First-principles data

rubidium indium oxide (RbInO<sub>2</sub>) [R-3m, rhombohedral]
functional: PBEsol
remark: without LO-TO splitting
highest optical phonon frequency at Γ: 464 cm^-1

cesium sodium gallium chloride (Cs<sub>2</sub>NaGaCl<sub>6</sub>) [Fm-3m, cubic]
functional: r2SCAN
theoretical lowest direct bandgap: 3.409 eV

Sn<sub>2</sub>Mg<sub>2</sub>SSe<sub>3</sub> [Pmm2, orthorhombic]
functional: PBEsol
hole eff. mass (directional harmonic avg.): 0.233 m_0

AlAsO<sub>4</sub> [I4<sub>1</sub>/amd, tetragonal]
functional: SevenNet-0 (machine-learned potential)
remark: without LO-TO splitting
highest optical phonon frequency at Γ: 919 cm^-1